DFT results

B2GP-PLYP-D3(BJ)//ωB97X-D3(BJ) gives the gas-phase dissociative ionization e⁻ + IrCp(CO)(PF3) → IrCp(PF3)⁺ + CO + 2 e⁻ (remark: not checked against measurements) a thermochemical threshold energy at 0 K of 10.21 eV.
PBE0-D3(BJ)//ωB97X-D3(BJ) gives H-atom loss on electron ionization of gaseous FeH(CO)4 (products: Fe(CO)4⁺ + H + 2 e⁻) (remark: not checked against measurements; a ground state's spin is unsure) a thermochemical threshold energy at 0 K of 9.75 eV.
r2SCAN-D4//ωB97X-D3(BJ) gives the gas-phase dissociative ionization e⁻ + PMe2(OSiMe3) → PMe(OSiMe3) + CH3⁺ + 2 e⁻ (remark: not checked against measurements) a thermochemical threshold energy at 0 K of 12.94 eV.
B2GP-PLYP-D3(BJ)//ωB97X-D3(BJ) predicts that the gas-phase dissociative ionization e⁻ + SiH2(SMe2) → SiH2 + Me2S⁺ + 2 e⁻ (remark: not checked against measurements) has a thermochemical threshold energy at 0 K of 9.67 eV.
ωB97M-V//ωB97X-D3(BJ) predicts that the gas-phase dissociative ionization e⁻ + [Cu(iPr-amd)]2 → Cu(iPr-amd)⁺ + Cu(iPr-amd) + 2 e⁻ (iPr-amd: N,N'-diisopropylacetamidinato) (remark: not checked against measurements) has a thermochemical threshold energy at 0 K of 10.81 eV.
ωB97M-V//ωB97X-D3(BJ) gives the gas-phase dissociative electron attachment e⁻ + i-C3F7CN → CF3CF(CF2)CN + F⁻ (parent molecule: heptafluoroisobutyronitrile) (remark: not checked against measurements) a thermochemical threshold energy at 0 K of 1.98 eV.
r2SCAN-D4//ωB97X-D3(BJ) gives the gas-phase dissociative electron attachment e⁻ + TeCl(OiPr) → Te(OiPr)⁻ + Cl (remark: not checked against measurements) a thermochemical threshold energy at 0 K of 0.96 eV.
ωB97M-V//ωB97X-D3(BJ) predicts that the gas-phase ion-pair formation e⁻ + TeMe(NHMe) → Te(NHMe)⁺ + CH3⁻ + e⁻ (remark: not checked against measurements; a ground state's spin is unsure; spin-contaminated) has a thermochemical threshold energy at 0 K of 9.85 eV.
ωB97M-V//ωB97X-D3(BJ) predicts that the gas-phase dissociative ionization e⁻ + Ta(NtBu)(NH2)2 → Ta(NtBu)(NH2)⁺ + NH2 + 2 e⁻ (remark: not checked against measurements) has a thermochemical threshold energy at 0 K of 10.92 eV.
ωB97M-V//ωB97X-D3(BJ) predicts that the gas-phase dissociative electron attachment e⁻ + Mo(PhEt) → Mo⁻ + PhEt (PhEt: ethylbenzene) (remark: not checked against measurements) has a thermochemical threshold energy at 0 K of 0.61 eV.
PBE0-D3(BJ)//ωB97X-D3(BJ) gives the gas-phase dissociative ionization e⁻ + GaH3(thf) → GaH3⁺ (as loosely held pieces) + THF + 2 e⁻ (thf: tetrahydrofuran) (remark: not checked against measurements) a thermochemical threshold energy at 0 K of 10.77 eV.
ωB97M-V//ωB97X-D3(BJ) gives the gas-phase dissociative ionization e⁻ + AsEt3 → AsEt2 + C2H5⁺ + 2 e⁻ (remark: not checked against measurements) a thermochemical threshold energy at 0 K of 10.62 eV.
PBE0-D3(BJ)//ωB97X-D3(BJ) gives the gas-phase dissociative ionization e⁻ + TiCpBr3 → TiCpBr2 + Br⁺ + 2 e⁻ (remark: not checked against measurements) a thermochemical threshold energy at 0 K of 14.67 eV.
r2SCAN-D4//ωB97X-D3(BJ) predicts that the gas-phase dissociative electron attachment e⁻ + PdH(acac) → PdH + acac⁻ (acac: acetylacetonato) (remark: not checked against measurements) has a thermochemical threshold energy at 0 K of 0.07 eV.
ωB97M-V//ωB97X-D3(BJ) gives the gas-phase dissociative ionization e⁻ + TaF5(NMe3) → TaF4(NMe3)⁺ + F + 2 e⁻ (remark: not checked against measurements) a thermochemical threshold energy at 0 K of 12.38 eV.
B2GP-PLYP-D3(BJ)//ωB97X-D3(BJ) gives the gas-phase dissociative electron attachment e⁻ + Ta(OMe)4 → Ta(OMe)3⁻ + OCH3 (remark: not checked against measurements; spin-contaminated) a thermochemical threshold energy at 0 K of 4.39 eV.